Computed values

Q: What does HSE06 give for ordered K₀.₅Na₀.₅TlI₂ (P2/m) (uniaxially strained by -1.5% along [100])?
A: The calculated band gap is 3.58 eV.

Q: What does HLE17 give for ordered GaP₀.₅As₀.₂₅Sb₀.₂₅ (P4̄m2)?
A: The hole mass (harmonic mean over directions) is 0.137 m_e.

Task: estimate the rVV10 result for RaSrSTe (R3m).
Answer: hole mass (harmonic mean over directions) 0.460 m_e

Task: estimate the LDA result for NaInSTe (Cc) (remark: doubtful: it includes the strain energy of another functional's geometry).
Answer: energy of formation -0.71 eV/atom

Task: estimate the AM05 result for MgLa₂YN (P4/mmm) (remark: without LO-TO splitting).
Answer: top optical phonon 339 cm-1

Task: estimate the LDA+SOC result for BaCo₂F₆ (P3̄1m).
Answer: net moment 0.67 μB/atom

Q: What does PBEsol give for MgCd₃Zn₂Se₆ (P1)?
A: The energy of formation is -0.70 eV/atom.

Q: What does vdW-DF2 give for MgAcSnBr (R3̄m)?
A: The hole mass (harmonic mean over directions) is 0.394 m_e.